Formula	Symmetry	Case	Method	Directionally averaged tensile surface stress [N/m]
PrAsSe(111) surface	P4/nmm	terminated by Pr over Se	DFT (r2SCAN)	0.1
MgHgS2	Cm	(010) surface, ending in MgHgS2 over MgHgS2	DFT (r2SCAN)	0.1
RhSi(10-2) surface	P21/c	terminated by Si over Rh	DFT (r2SCAN)	-0.6
stannite Cu2CdGeSe4(001) surface	-	terminated by a half-occupied layer of Cu over 2 Se	DFT (r2SCAN)	0.1
LaPt2Ge2	P4/nmm	(100) surface, ending in LaPt2Ge2 over LaPt2Ge2	DFT (r2SCAN)	2.3
L12 Pt3Al(111) surface	-	terminated by Pt3Al over Pt3Al	DFT (r2SCAN)	2.6
Ruddlesden-Popper Sr3Fe2O7(101) surface	-	terminated by a half-occupied layer of O over FeO, O and Sr	DFT (r2SCAN)	1.0
Tl2Te3(100) surface	C2/c	terminated by a half-occupied layer of Te over Tl	r2SCAN+rVV10	0.3
δ′-NbN(10-11) surface	-	terminated by a half-occupied layer of N over Nb	DFT (r2SCAN)	3.8
Sc2ZrO(110) surface	Cmmm	terminated by a half-occupied layer of Zr over Sc	DFT (r2SCAN)	1.0
SrS3(010) surface	Aea2	terminated by S over SrS	r2SCAN+rVV10	0.6
Rh2As(100) surface	Fm-3m	terminated by a half-occupied layer of As over 2 Rh	DFT (r2SCAN)	1.0